First-principles data

InGaZnO4 in a low-density amorphous state at 5.24 g/cm³, In atom (with a share of the trapped electrons; neighbours O at 2.29, 2.41 and 2.50 Å; nearest metal Zn at 3.04 Å; 2.51 Å from the defect) at interstitial H (charge -1; as a hydroxyl; nearest metals In at 2.5 Å, In at 2.7 Å, Zn at 2.8 Å, In at 2.8 Å and In at 3.1 Å) by r²SCAN (remark: such values missed their lab check, which had only other elements; a learned potential made the glass; metals trap two of the electrons, and in HSE06 such forms are almost never as stable as charge +1; includes a lasting rearrangement of the glass) -> ¹¹⁵In C_Q -185 MHz, EFG asymmetry parameter η 0.52